Computed values

AlSi5B23 (Cm) was studied in derived from diffusion Monte Carlo on cohesion (with LDA's fixed nodes) and from the RPA on formation and cohesion (on r2SCAN's orbitals), where its shortfall of the RPA's cohesive energy equals 0.37 eV per atom.